DFT results

rev-vdW-DF2 gives CH3CH(CH3)OH* on Ru(0001) with C5H5 preadsorbed at 1.9 nm⁻² (in-plane cell area 1.59 nm²) (remark: this method missed its lab check on clean surfaces; the clean surface's cell may differ in width) an adsorption energy penalty vs. the clean surface (positive = weaker binding) of 0.20 eV.
optB88-vdW//rev-vdW-DF2 predicts that HCHO adsorbed on Mo(110) precovered with 2.3 (EtCp) per nm² (1.75 nm² cell) (remark: the same calculation in rev-vdW-DF2 missed its lab check on clean surfaces; the clean surface's cell may differ in width) has an adsorption energy penalty vs. the clean surface (positive = weaker binding) of 0.02 eV.